PBEsol run on BeCd3S2Se2 (R3m) finished: formation energy from the elements = -0.44 eV atom⁻¹
PBEsol run on AlIn4P4Sb (#1) finished: formation energy from the elements = -0.22 eV atom⁻¹
BLYP run on ScInAl2N4 (#12) (remark: doubtful: it includes the strain energy of another functional's geometry) finished: formation energy from the elements = -1.05 eV atom⁻¹
r²SCAN run on LaYTe2N6 (#38) finished: formation energy from the elements = -0.05 eV atom⁻¹
PET-OMat-S (machine-learned potential) run on Ca3Al2Se6 (#146) finished: formation energy from the elements = -1.35 eV atom⁻¹
N12 run on CaCuAgSi2 (#119) finished: formation energy from the elements = -0.33 eV atom⁻¹
HSE06 run on Tl2ZnSiTe4 (#121) finished: formation energy from the elements = -0.36 eV atom⁻¹
LAK run on Al8P3As4Sb (#6) (remark: doubtful: it includes the strain energy of another functional's geometry) finished: formation energy from the elements = -0.57 eV atom⁻¹
r²SCAN run on BaCaSiS4 (#11) finished: formation energy from the elements = -1.85 eV atom⁻¹
r²SCAN+rVV10 run on TiRh2Zn (#123) finished: formation energy from the elements = -0.81 eV atom⁻¹
HSE06 run on Au3NbSe2STe (#8) finished: formation energy from the elements = -0.42 eV atom⁻¹
rVV10 run on Zn4SeS2Te (#25) finished: formation energy from the elements = -0.50 eV atom⁻¹